Calculated properties

- RbSbOSe (space group No. 9): r²SCAN with spin–orbit coupling valence spin splitting 140 meV, conduction spin splitting 0.00 meV, conduction spin splitting coefficient α 0.21 eV Å
- Cu₃Ce₃Sb₄ (space group No. 220): DFT (r2SCAN) volume 24 Å³/atom
- SnGaCu₄ (space group No. 63): DFT (r2SCAN) mean Bader charge (Cu) -0.12 e, mean Bader charge (Ga) 0.24 e, mean Bader charge (Sn) 0.24 e
- MgN₂H₆I₂ (space group No. 12): r²SCAN+rVV10 mean Bader charge (Mg) 1.71 e, mean Bader charge (N) -1.28 e, mean Bader charge (H) 0.41 e, mean Bader charge (I) -0.81 e
- RaSc2F8 (space group C2/m): DFT (r2SCAN) formation energy -4.2 eV/atom
- InMgCa (space group No. 189): DFT (r2SCAN) volume 27 Å³/atom
- Ni₆SrAs₂ (space group No. 123): DFT (r2SCAN) width of hyperbolic range 0.00 eV, mean interband ε2 from 800 to 2500 nm 39
- Cu₈ZrMg₃ (space group No. 156): DFT (r2SCAN) nearest neighbours (Cu–Cu) 2.43 Å, nearest neighbours (Mg–Cu) 2.81 Å, nearest neighbours (Zr–Cu) 2.88 Å
- ordered Sn₀.₅Ge₀.₅Te (space group No. 6): GW (G0W0@HSE06) computed band gap 0.3 eV
- SnGeO₃ (space group No. 148), 119Sn Mössbauer parameters: DFT (r2SCAN) isomer shift against CaSnO3 or SnO2 (Sn) 3.38 mm/s, quadrupole splitting (Sn) 2.08 mm/s, field gradient Vzz (Sn) -24.7 ×10²¹ V/m², field gradient's asymmetry (Sn) 0.29
- CuAu6Ge (space group I4/mmm): DFT (r2SCAN) plasma frequency 6.23 eV, rms Fermi velocity 9.02 ×10⁵ m/s, resistivity times mean free path 12.3 ×10⁻¹⁶ Ω m², lowest plasma frequency 5.39 eV, highest plasma frequency 6.61 eV, resistivity times mean free path along best axis 11.1 ×10⁻¹⁶ Ω m²
- MnLiAs (space group No. 129): DFT (r2SCAN) bulk over shear modulus 1.33, longitudinal sound speed 4.80 km/s, transverse sound speed 2.94 km/s, mean sound speed 3.25 km/s, Debye temperature 368 K, minimum lattice thermal conductivity 0.86 W/(m K)
- SnInF₅ (space group No. 71), 119Sn Mössbauer parameters: DFT (r2SCAN) isomer shift against CaSnO3 or SnO2 (Sn) 4.53 mm/s, quadrupole splitting (Sn) 0.85 mm/s, field gradient Vzz (Sn) 8.97 ×10²¹ V/m², field gradient's asymmetry (Sn) 0.97
- Nb₂ZrZnO₈ (space group No. 3): hybrid DFT (HSE06) computed band gap 4.9 eV
- SrFeBP₂O₁₀H₂ (space group No. 15): r²SCAN+U energy above hull 0.0 meV/atom, density 3.48 g/cm³
- PaYBa₂O₆ (space group No. 12): DFT (r2SCAN) shear modulus 54.7 GPa, Young's modulus 143 GPa, Poisson ratio 0.31, density 6.85 g/cm³, hydrostatic bulk modulus 124 GPa, universal anisotropy index 0.17